Calculated properties

CaAgF4 in I4/mcm by r2SCAN => density 4.53 g/cc, E_compound − E_competing phases -12 meV per atom, cohesive energy Ec 4.21 eV per atom
EuCd(CO3)2 in R-3 by r2SCAN (remark: the magnetic order is undecided) => magnetic moment per atom 0.70 μ_B/atom
NaMnO2 in Pmmn by PBE => density 4.09 g/cc, E_compound − E_competing phases -54 meV per atom, cohesive energy Ec 4.53 eV per atom [lab value: density 4.2 g/cm³ (β)]
LiMnGeF7 in P3 by r2SCAN+rVV10 => enthalpy of formation -2.88 eV per atom
CuTi2O5 in Cc by the learned potential PET-MAD, at its own relaxed structure and not DFT's => volume after relaxation with a machine learning potential 10.20 A^3/atom, formation energy ΔEf with structures relaxed and evaluated by a machine-learned interatomic potential -2.597 eV per atom, ML-potential decomposition energy (negative if stable, all structures relaxed with the same potential) 87 meV per atom
Lu3SeSF5 in R3m by G0W0 from r2SCAN (with r2SCAN's spin-orbit coupling added) => calculated smallest direct gap from G0W0 with spin-orbit coupling 4.80 eV, calculated Eg,dir − Eg (G0W0+SOC) 1.03 eV
YPtAl in Pnma by PBE => volume 19.9 A^3/atom
NiGaF6 in P-1, element: Li by r2SCAN+U => average Li intercalation voltage 6.08 V, Li insertion capacity 107 mAh/g
lithium iodide (LiI) in P-3m1 by r2SCAN+rVV10 => density 3.47 g/cc, cohesive energy Ec 2.88 eV per atom [lab value: LiI (Fm-3m): density 4.061 g/cm³ (single crystal, 298 K), cohesive energy 536.62 kJ/mol (298.15 K, atomisation enthalpy at 298 K)]
Th2Se3S in P21 by r2SCAN+rVV10 => enthalpy of formation -2.06 eV per atom
CsRb2Ag3Sb2 in R-3m, non-spin-polarized by r2SCAN => volume 34.9 A^3/atom
Ba4Zr4Te3Se9 in Pm by r2SCAN+D3 => enthalpy of formation -1.84 eV per atom